{"compound": "PuNaCO5", "space_group": "No. 194", "system": "+2.4% biaxial strain in the (11-20) plane", "method": "GGA-PBEsol", "length of lattice vector a [angstrom]": 5.094, "c [angstrom]": 9.524, "mass density [g/cc]": 5.670, "mean nearest-neighbour distance [angstrom]": 1.678, "min. Na–1NN distance [angstrom]": 2.871, "longest Na bond length in the first coordination shell [angstrom]": 3.056}
{"compound": "Sn2SrRb2S4", "space_group": "No. 12", "system": "+2% biaxial strain in the (001) plane", "method": "HSE06 hybrid DFT", "longest S bond length in the first coordination shell [angstrom]": 3.293, "out-of-plane strain normal to (001) [%]": -0.885}
{"compound": "TaBa2O4", "space_group": "No. 139", "system": "+1.6% uniaxial strain along [001]", "method": "HSE06 hybrid DFT", "electronic DOS in a window of about ±0.2 eV centered on the Fermi energy [states/eV per atom]": 0.260, "strain energy [meV per atom]": 2.028, "uniaxial tensile stress (negative in compression) [GPa]": 2.597}
{"compound": "C2H6Cd", "space_group": "No. 14", "method": "HSE06+D3(BJ)", "theoretical bandgap [eV]": 4.90}
{"compound": "B2 SrS", "system": "at 1.5 GPa", "method": "v2-sregTM", "hole conductivity effective mass (directional harmonic mean) [m_0]": 0.443}
{"compound": "Pb4SSeTe2", "space_group": "No. 74", "system": "Imma order with 62% unlike pairs", "method": "GFN1-xTB (tight binding)", "K_0 [GPa]": 97}
{"compound": "AlGa3Au2Ca2", "space_group": "No. 8", "system": "+1.2% uniaxial strain along [100]", "method": "r2SCAN meta-GGA", "longest Al bond length in the first coordination shell [angstrom]": 2.834, "strain averaged over the two transverse directions [%]": -0.228}
{"compound": "CTe2", "space_group": "Pnma", "method": "HSE06+D3", "mass density [g/cc]": 3.871, "mean nearest-neighbour distance [angstrom]": 1.898, "lattice constant b [angstrom]": 7.555, "c [angstrom]": 6.482, "average distance from the Te site to the atoms in its nearest-neighbour shell [angstrom]": 1.898}
{"compound": "CuGe4", "space_group": "P3121", "method": "SevenNet-0 (machine-learned potential)", "minimum optical phonon frequency ω_min at the Γ point (imaginary modes negative) [1/cm]": 36.81}
{"compound": "Sn2HgZnCu4Se6Te2", "space_group": "No. 8", "system": "-3% uniaxial strain along [010]", "method": "WC", "theoretical bandgap [eV]": 0.00}
{"compound": "Ni5Mn", "space_group": "No. 189", "system": "-2.25% biaxial strain in the (0001) plane", "method": "DFT-LDA", "magnetization M [μB/atom]": 0.83}
{"compound": "Bi2K3Cs3", "space_group": "No. 156", "method": "PET-OMAD-S (machine-learned potential)", "VRH shear modulus G [GPa]": 5.12, "polycrystalline Young's modulus (Hill) [GPa]": 13.02, "elastic stiffness c11 [GPa]": 17.84, "elastic stiffness c12 [GPa]": 7.72, "elastic stiffness c13 [GPa]": 4.06, "elastic stiffness c33 [GPa]": 18.80}